Calculated properties

Calculations on O2 on -2%-strained Rh(111) at an oxygen coverage of 3/8 ML (oxygen adjacent to the pair) with r2SCAN yield an O2 dissociation barrier of 0.41 eV, an E_ads(O2, dissociative) of -1.82 eV and an initial work function before O2 adsorbs of 6.10 eV.